Task: estimate the PBEsol result for rhombohedral Li-Dy-Mn-Cd compound LiDy4MnCd2 [R-3m].
Answer: cell volume per atom 24.4 A^3/atom

Task: estimate the r²SCAN result for tetragonal yttrium aluminum gallium nitride (YAlGa2N4) [I-4] (+1.6% uniaxial strain along [001], other dimensions held).
Answer: reciprocal of the direction-averaged inverse hole effective mass 1.812 m_e, strain energy 1.855 meV per atom and stress along the uniaxial loading direction (positive for tension) 3.150 GPa